First-principles data

1. TiN/HfO2 (2.1 nm)/SiO2 (0.7 nm) gate stack with 3 vacancies in the oxygen plane, 4 vacancies in the contact plane and 2 C in the second plane: VASP (PBE) threshold gate voltage 0.130 V, log10 of the gate leakage current density -4.46 A/cm², channel charge density 8.41 10¹²/cm², effective work function of the gate electrode (Φ_m,eff) 4.34 eV